| Crystal | Symmetry | System | Functional | Remark | Result |
|---|---|---|---|---|---|
| zinc-blende ZnSe | F-43m | Fe substituting for Zn, 1 in 27 | LDA | - | net magnetic moment of the simulation cell (spin only) 4 Bohr magnetons; maximum site-projected spin moment 3.450 Bohr magnetons |
| MoNi₂Zn | P4/mmm | (110) facet, 7.4 Å thick | r²SCAN+rVV10 | - | average DOS within approximately ±0.2 eV of the Fermi level 0.657 states/eV per atom |
| CTaZr | C2/m | (110) facet, 9.1 Å thick | r2SCAN | - | work function 2.91 eV |
| Hf₃S₃Se₅Zr | P1 | iodine at the selenium position (site 1 of 5), sublattice concentration 1/10 | LDA | doubtful | net magnetic moment of the simulation cell (spin only) 0.001 Bohr magnetons; maximum site-projected spin moment 0.000 Bohr magnetons |
| Mg4AgAu5InHg | P2/m | - | r²SCAN+SOC | doubtful: it includes the strain energy of another functional's geometry | E_form -0.42 eV/atom |
| Cl₂H₈MnN₄ | C2/m | - | rSCAN | - | theoretical largest spacing between adjacent energy levels near the Fermi level 3.019 eV; theoretical gap between the highest occupied and lowest unoccupied levels 3.019 eV |
| Hf₂PtSi₂ | P4/mbm | neutral platinum-site vacancy, pure-element reservoirs, 40-atom supercell | MS-B86bl | doubtful: it includes the strain energy of another functional's geometry | energy of formation 3.59 eV |
| AlGaLi₂Se₄ | P4̄2m | - | rSCAN | doubtful: it includes the strain energy of another functional's geometry | enthalpy of mixing ΔH_mix from the P4̄m2 end members LiGaSe₂ and LiAlSe₂ 0.699 meV per atom |
| C₃Nb₂V₂ | R3m | tantalum at the niobium position (6-fold site), sublattice concentration 1/8 | optB86b-vdW | doubtful: it includes the strain energy of another functional's geometry | substitutional energy -0.25 eV |
| Al₃As₂InSb₂ | R3m | (112̄0) facet, 4.3 Å thick | PBEsol | - | electron affinity (EA) 3.77 eV |
| MgAu4CuAl2 | R-3m | (10-10) surface, 3.9 Å film | r2SCAN | - | average DOS within approximately ±0.2 eV of the Fermi level 0.327 states/eV per atom |
| CuRu5Pt2Zn2 | C2 | - | r2SCAN | - | ρ 13.18 g/cm3; ⟨d_NN⟩ 2.593 Å; lattice parameter a 4.688 Å; lattice constant b 13.32 Å; c-axis lattice parameter 4.750 Å; β angle of the conventional unit cell 112.2 deg |
| N₂TiV₄Zr | Imma | - | SG4 | - | theoretical E_g 0.00 eV |
| AgCuSc₄ | P4/mmm | gold at the copper position, sublattice concentration 1/4 | r2SCAN | - | lattice parameter a 3.357 Å; c-axis lattice parameter 11.07 Å; mean distance between the dopant and its 8 nearest neighbours 2.885 Å; relative variation of the volume per atom 0.909 % |
| Se₃Ta | P2₁/m | sheet, 1L | rev-vdW-DF2 | - | E_form -0.61 eV/atom |
| MgZr2Ir3 | P4/mmm | - | PBEsol | - | average DOS within approximately ±0.2 eV of the Fermi level 0.516 states/eV per atom; elastic constant C11 209.6 GPa; elastic constant C12 215.4 GPa; elastic constant C13 117.5 GPa; elastic constant C33 293.7 GPa; elastic constant C44 71.02 GPa |